r²SCAN+rVV10 run on tetragonal VCd28Li3Se32 [No. 111] finished: magnetic moment = 0.00 μB per atom
r²SCAN run on hexagonal La4RbAs2Te3 [No. 194] finished: magnetic moment = 0.00 μB per atom
r²SCAN run on orthorhombic Pd2Li3H3 [No. 47] finished: magnetic moment = 0.00 μB per atom
r²SCAN run on orthorhombic ordered Zn2Ga0.5Al0.5AsSe2 [No. 25] finished: magnetic moment = 0.00 μB per atom
vdW-DF3-opt2 run on monoclinic SiSeS [No. 14] finished: magnetic moment = 0.00 μB per atom
r²SCAN run on hexagonal ReNbSi [No. 189] finished: magnetic moment = 0.00 μB per atom
r²SCAN run on orthorhombic PbSnO3 (lead metastannate) [No. 46] finished: magnetic moment = 0.00 μB per atom
r²SCAN+rVV10 run on LiZnGaAs2 [I212121] finished: magnetic moment = 0.00 μB per atom
r²SCAN+rVV10 run on Rh2GaAs [P21] finished: magnetic moment = 0.00 μB per atom
r²SCAN+U+rVV10 run on monoclinic ZnMoO4 (zinc molybdate) [No. 13] finished: magnetic moment = 0.00 μB per atom
r²SCAN run on cubic Zn2RhLi [No. 225] finished: magnetic moment = 0.00 μB per atom
r²SCAN run on InGaAs2 [I-42d] finished: magnetic moment = 0.00 μB per atom
r²SCAN run on Sr2Pd6Si [P-3m1] finished: magnetic moment = 0.00 μB per atom
r²SCAN run on tetragonal TiSi2 (titanium disilicide) [No. 141] finished: magnetic moment = 0.00 μB per atom
r²SCAN+rVV10 run on tetragonal Y3SiTe2 [No. 139] finished: magnetic moment = 0.00 μB per atom
r²SCAN run on monoclinic Ba3PO4N [No. 14] finished: magnetic moment = 0.00 μB per atom